Simulation summary

BH2F* dissociation to BHF* + H* at the (0001) surface of ruthenium was studied in rev-vdW-DF2 (remark: a reactant or product has no intact minimum), where its B-H separation at the saddle point for the dissociating bond equals 1.77 angstrom, its ν‡ (magnitude of the imaginary frequency, fixed slab) equals 253 1/cm, its Bader charge on the adsorbate in the transition state (net) equals -0.22 e and its ZPE difference between transition state and initial state equals -0.04 eV. The etch step (*O)2SiF2 + NH3(g) → (*O)SiF2(NH2) + *OH (NH3 breaking the Si-O back bond; once the site has reacted with 1 HF) on amorphous SiO2 with 4.1 OH per nm² (at the Si that starts bonded to F at 1.57, F at 1.58, O at 1.59 and O at 1.61 Å, whose 1.59 Å bond breaks, 1.45 nm² cell) was studied in HSE06-D3(BJ)//r²SCAN+rVV10 (remark: r2SCAN+rVV10 missed its lab check on barriers; a higher saddle may lie on the way; one patch of a glass that a learned potential made; one site of one small amorphous model; other bonds change too; the saddle covers only part of the step; the surface is metastable, as it has a lower form), where its energy barrier from the adsorbed reactants to the transition state equals 1.44 eV, its TS energy relative to isolated reactants equals 0.64 eV and its activation energy of the reverse reaction equals 0.67 eV. CH3C(C)(CH2)NH2 adsorbed on the Mo/N-terminated (001) surface of β-Mo2N was studied in rev-vdW-DF2 (remark: this method missed its lab check), where its ΔE_f (vs. CH4(g), NH3(g), H2(g)) equals 2.09 eV. Within harmonic transition-state theory on RPBE//rev-vdW-DF2, the reaction Rh(cod)(Cp)* → Rh(cyclo[CH2CH2CHCHCH2CHCHCH])(Cp)* + H* on Rh(111) (cod: 1,5-cyclooctadiene) (remark: a bond is so stretched that an adsorbate may be little more than its pieces) is found to have a log10 k_b (s⁻¹ per site, unit coverages) at 300 °C of 3.0. Within r2SCAN, an O atom (bonded to 1 In, 1 Ga and 1 Zn; to 2 In, 1 Ga and 1 Zn without the defect; 2.56 Å from the defect) at an O vacancy (charge +2; the missing O was bonded to 2 In and 2 Zn; nearest metals Zn at 2.2 Å, Zn at 2.7 Å, In at 2.9 Å, Ga at 3.1 Å and Ga at 3.1 Å) in amorphous In-Ga-Zn oxide (In:Ga:Zn = 3:1:1) (remark: such values missed their lab check; a learned potential made the glass) is found to have a ¹⁷O quadrupole coupling constant (C_Q) of 5.24 MHz and a quadrupolar asymmetry of 0.64. Within r2SCAN, interstitial Li in 3C-SiC [F-43m] (in the lowest form on its migration path) (remark: not checked against measurements) is found to have an isotropic elastic dipole in charge state +1 with the Fermi level at the VBM (positive for lattice expansion) of 7.0 eV. S substituting for Ir at the Σ5 (310)[001] symmetric tilt grain boundary in IrAl with the CsCl structure (1 solute atom per 0.85 nm²) was studied in RPBE (remark: not checked against measurements; the solute relaxes over 1 Å off that site), where its impurity segregation energy at the most favourable site with respect to a substitutional lattice site in bulk IrAl (negative = exothermic) equals -1.78 eV. Within r²SCAN + Boltzmann transport, Si-terminated B20 CoSi(110) with a flat, clean surface (cut with its top layer 0.39 Å above the next (Si) layer, primitive surface cell) (remark: this method missed its lab check on pure metals; leaves out conduction by topological surface states) is found to have a 1 − p, with p the Fuchs specularity parameter (0 for specular reflection) of 0.134, a resistivity size-effect coefficient per surface, Δρ × t, thick-film limit, average over current directions of 28.60 μΩ cm nm, a surface-scattering contribution to the resistivity–thickness product per surface, thick-film limit, current along [001] of 32.94 μΩ cm nm, a surface-scattering contribution to the resistivity–thickness product per surface, thick-film limit, current along [1-10] of 24.25 μΩ cm nm, a non-specularity 1 − p of electron scattering, unrelaxed geometry (0 if specular) of 0.117 and a surface-scattering contribution to the resistivity–thickness product per surface, thick-film limit, for fully diffuse scattering (p = 0) of 213.03 μΩ cm nm.